First-principles data

Ti in place of one Rh atom 1.8 Å below the Rh(100) surface | rev-vdW-DF2 | Δz of Ti from the topmost clean-surface atoms (positive outward) -1.76 angstrom | Ti displacement from the ideal lattice site 0.07 angstrom | d_min(Ti–Rh) 2.58 angstrom | Bader effective charge of Ti 1.40 e | maximum host-atom displacement 0.02 angstrom